Simulation summary

Task: estimate the DFT-r2SCAN result for KNaSmTaO5 (P4/nmm).
Answer: maximum local spin moment 5.009 μ_B

Q: What does MEAM (force field) give for CoNi2 (001) (No. 141) (15.5 Å film)?
A: The surface energy per unit area is 1.99 J m⁻².

Task: estimate the PET-OMAD-S+D3(BJ) (machine-learned potential) result for S8Sn3Ti (No. 10) (remark: doubtful: it relaxed to a cell whose proportions differ from the given one's by over 8%).
Answer: softest optical mode frequency at q = 0 (negative if unstable) 32.62 cm-1

Task: estimate the DFT-PBEsol result for AlPdZr2 (110) (No. 123) (10.6 Å film).
Answer: N(E) within ~0.2 eV of EF 0.798 states/eV per atom

Q: What does DFT-PBEsol give for CaNi2O5 (100) (No. 59) (5.4 Å film)?
A: The electron affinity is 4.34 eV.

Q: What does DFT-r2SCAN give for the neutral V_Ga defect (site 1 of 3) in Al3Ga3InN7 (No. 160) (42-atom cell)?
A: The mean outward NN displacement Δr around the defect is 0.224 Å and the maximum host-atom displacement is 0.234 Å.

Task: estimate the DFT-r2SCAN result for P substituting for B in Ru7B3 (P63mc) (1 in 12).
Answer: cell length a 7.505 Å, unit cell dimension c 4.730 Å, average of the 6 shortest interatomic distances from the doping site 2.266 Å and atomic volume change ΔΩ/Ω0 1.509 %

Task: estimate the r2SCAN0 result for HfS6Ti2 (No. 12).
Answer: median of the energy distribution of optical transitions 5.052 eV

Q: What does DFT-PBEsol give for Al3CuNi3 (No. 160)?
A: The mean atomic volume is 12.4 Å³/atom.

Task: estimate the DFT-PBEsol result for a neutral Sn-on-Zn antisite (4-fold site) in Ba2AgZn3Sn4 (P-4m2) (30-atom cell, from the pure elements).
Answer: E_form 0.19 eV

Task: estimate the GAM result for the neutral V_Zn defect (site 3 of 3) in CdMg3O7Zn3 (No. 160) (42-atom cell).
Answer: net μ_spin per cell 2 μ_B and maximum local spin moment 0.366 μ_B

Task: estimate the DFT-PBEsol result for GeNiZr (100) (No. 62) (13.0 Å film).
Answer: N(E) within ~0.2 eV of EF 0.522 states/eV per atom